Calculated properties

Compound	System	Method	Remark	Spin-up minus spin-down s-electron count in the atomic PAW sphere [electrons]	on-site p spin magnetisation within the PAW radius [electrons]	d-projected spin population within the atomic PAW sphere [electrons]
InGaZnO₄ in the amorphous phase	In atom (neighbours O at 2.16, 2.18, 2.18, 2.24, 2.24 and 2.26 Å; nearest metal Ga at 2.97 Å; 2.87 Å from the defect) at interstitial H (charge 0; as H on metal; nearest metals Zn at 1.8 Å, Zn at 2.4 Å, Ga at 2.4 Å, In at 2.5 Å and In at 2.9 Å)	HSE06 on r²SCAN geometries	a learned potential made the glass; this form is never the stable one in HSE06	-0.002	-0.002	-0.001